{"compound": "K3OBr", "space_group": "P4/mbm", "system": "neutral Br vacancy, 30-atom cell", "method": "LDA", "remark": "doubtful: the moment doesn't fit the electron count, so bands are partly filled on this k-mesh", "total magnetic moment per cell [μ_B]": 0.892, "maximum spin magnetic moment on a single atom [μ_B]": 0.009}